DFT results

rhombohedral NiCr2SnO6 in No. 146 / r2SCAN / calculated bandgap: 2.2 eV
monoclinic KHSe in No. 11, on the lattice of RbHSe / HSE06 / calculated bandgap: 3.5 eV